DFT results

| formula | space group | method | atomic volume [Å3/atom] |
|---|---|---|---|
| Cs2KIn4B4N4 | P-6m2, no. 187 | r²SCAN+rVV10 | 23.0 |
| K2Ba5Nb8O26 | Immm, no. 71 | r2SCAN | 15.0 |
| TlLaGe2O6 | C2/c, no. 15 | r2SCAN | 16.1 |
| Pd3Pb3Bi4 | Fmmm, no. 69 | r²SCAN+rVV10 | 25.8 |